Calculated properties

Within PBEsol, orthorhombic TiMoGe2Si2 [F222, orthorhombic] is found to have a lowest optical phonon at the zone centre (negative if imaginary) of 120.8 cm⁻¹.
Within MACE-MPA-0 (machine-learned potential), monoclinic Sc4SnBiTe2 [P2/m, monoclinic] is found to have a lowest optical phonon at the zone centre (negative if imaginary) of 54.78 cm⁻¹.
Within MACE-MPA-0 (machine-learned potential), tetragonal Ge2ZrSnO6 [P4/mmm, tetragonal] is found to have a lowest optical phonon at the zone centre (negative if imaginary) of -248.2 cm⁻¹.
In3PbBi [P21/m] was studied in MACE-MPA-0 (machine-learned potential) (remark: doubtful), where its lowest optical phonon at the zone centre (negative if imaginary) equals 16.69 cm⁻¹.